GeSb2Se2Te2 in R3m, rhombohedral, atomically thin sheet, 2 layers
functional: rev-vdW-DF2
remark: doubtful: the gap is so narrow that the bands may be crossed or inverted
theoretical band gap: 0.0 eV